Computed values

Cu<sub>2</sub>MoSe<sub>4</sub> [I-42m] by r2SCAN and r2SCAN+rVV10 → maximum polar-mode LO frequency ω<sub>LO</sub> 343 cm^-1
La<sub>2</sub>SeS<sub>2</sub> [P-3m1] by r2SCAN and r2SCAN+rVV10 → maximum polar-mode LO frequency ω<sub>LO</sub> 316 cm^-1